First-principles data

HSE06 run on monoclinic Ag4In2SbAsSe8 (space group Cm, no. 8) finished: electron effective mass m* = 0.48 m_0
MS-B86bl run on monoclinic Ga3SiCP2N (space group Pm, no. 6) finished: electron effective mass m* = 0.18 m_0
rVV10 run on rhombohedral CaMgSbI (space group R-3m, no. 166) finished: electron effective mass m* = 0.37 m_0
MS0 run on trigonal PoBiBr (space group P3m1, no. 156), freestanding sheet, thickness 1 layer finished: electron effective mass m* = 0.13 m_0
HISS run on tetragonal Rb2NiBr5 (rubidium nickel bromide) (space group I4mm, no. 107) finished: electron effective mass m* = 1.64 m_0
r²SCAN run on tetragonal Ga4GeSb2Te (space group I-42m, no. 121) finished: electron effective mass m* = 0.03 m_0
r²SCAN run on trigonal HgZn2Se2Te (space group P3m1, no. 156) finished: electron effective mass m* = 0.05 m_0
r²SCAN run on orthorhombic Na2AgCl3 (sodium silver chloride) (space group Immm, no. 71) finished: electron effective mass m* = 0.40 m_0
GGA-PBEsol run on Ba2Ca2SbBiS (space group I4mm) finished: electron effective mass m* = 0.16 m_0
r2SCAN+D3(BJ) run on monoclinic Hf2ZrTi2S10 (hafnium zirconium titanium sulfide) (space group C2/m, no. 12) (remark: doubtful) finished: electron effective mass m* = 0.75 m_0
GGA-PBEsol run on RbLiSnBr6 (space group P312) finished: electron effective mass m* = 0.69 m_0
HSE06 run on monoclinic CrPS3Te (space group C2/m, no. 12) finished: electron effective mass m* = 0.56 m_0